DFT results

r²SCAN gives an O atom (bonded to 2 Ga and 1 Zn; 3.87 Å from the defect) at an O vacancy (charge 0; the missing O was bonded to 1 In, 1 Ga and 1 Zn; nearest metals Zn at 2.2 Å, In at 2.2 Å, Ga at 2.6 Å, Zn at 3.2 Å and Zn at 3.3 Å) in low-density non-crystalline InGaZnO4 (mass density 5.53 g/cm³) (remark: such values missed their lab check; a learned potential made the glass; it may ionize in a larger cell) a ¹⁷O quadrupole coupling constant (C_Q) of 5.22 MHz and an EFG asymmetry parameter η of 0.69.